Simulation summary

crystal	space group	method	heat of formation [eV/atom]
TiBiLa2O6	R3, no. 146	DFT (PBEsol)	-2.75
YSc2Al2N5	Immm, no. 71	SevenNet-0 (machine-learned potential)	-1.45